Computed values

Calculations on the reaction GaCl3 → GaCl2* + Cl* at a full inhibitor layer of butanethiol (bound by BuSH → C4H9S* + ½ H2; 5.9 per nm²) on bare Mo(110) surface (1.54 nm² surface unit cell) with optB88-vdW//r2SCAN+rVV10 (remark: not checked against measurements; other bonds change too; the inhibitors move aside, over an unknown barrier; the top may be a constrained point on the way into the layer) yield a ΔETS (vs. separated reactants) of 1.16 eV.

With GGA-PBEsol, we obtain for the anatase polymorph of TiO2 with 1 Ga and 1 Sb incorporated substitutionally at Ti sites for every 8 formula units (most stable of the configurations tested, unstressed P-42m structure, axes as in ideal anatase with a ≤ b) (remark: the same calculation in PBEsol on the r2SCAN+rVV10 structure missed its lab check) an electronic contribution to the permittivity along a of 6.11, a high-frequency dielectric constant along b of 6.11 and an optical dielectric constant along the c axis of 5.70.

With RPBE//rev-vdW-DF2, we obtain for CH3F* on Al-terminated Al3Ta(110) (remark: the same calculation in rev-vdW-DF2 missed its lab check) an Ead (negative = bound) of 0.06 eV and a formation energy taking CH4(g), HF(g) and H2(g) as reference states of 1.27 eV.

Calculations on interstitial Fe in zinc-blende GaAs in F-43m (neutral, 2 unpaired electrons) with HSE06 (partly with r2SCAN force constants) + T-matrix and Boltzmann transport (remark: the same calculation in r2SCAN missed its lab check; leaves out scattering by the defect's spin or reorientation) yield a lattice thermal conductivity κL (300 K, 1e17 defects/cm³) of 46.2 W/(m K), a κL at 300 K with 1 × 10¹⁸ defects/cm³ of 45.9 W/(m K), a lattice thermal conductivity κl (300 K, 1e19 defects/cm³) of 43.5 W/(m K), a κL at 300 K with 1 × 10²⁰ defects/cm³ of 31.4 W/(m K) and a κL at 300 K with 1 × 10²¹ defects/cm³ of 14.1 W/(m K).